{"compound": "V_O + 2 H near the a-Al2O3/a-InGa3Zn2O8 interface", "system": "at a depth of 1.2 Å in amorphous Al2O3 from interface 1", "method": "HSE", "remark": "one site in one model; this method missed its lab check", "isotropic HFCC (67Zn) of the atom with the largest spin population, charge state +1 [MHz]": 743.1}